According to r²SCAN, tetragonal B₂Mn₂Zr(100) surface (I4/mmm) (10.1 Å film) has an electronic density of states near the Fermi level (within about 0.2 eV) of 0.516 states/eV per atom, a spin polarization ratio near the Fermi energy of -4.48 % and a largest single-site spin moment (m_max) of 3.638 μB.